Computed values

According to PET-OMAD-S (machine-learned potential), Sn₅SSe₃Te in R3m, rhombohedral has a ΔHf of -0.41 eV per atom. According to TM, Y3IrZn2Al3 in P-62m has an electronic density of states near the Fermi level (within about 0.2 eV) of 0.871 states/eV per atom. At the PBEsol level, BiRhZr in F4̄3m, cubic (under biaxial strain of +1% in the (001) plane) shows a lowest Γ-point phonon frequency excluding acoustic modes (imaginary reported as negative) of 154.8 cm-1. At the r2SCAN level, HfSr₂S₄ in Pbam, orthorhombic (under uniaxial strain of +1% in the [010] direction, other dimensions fixed) shows a calculated band gap of 1.91 eV.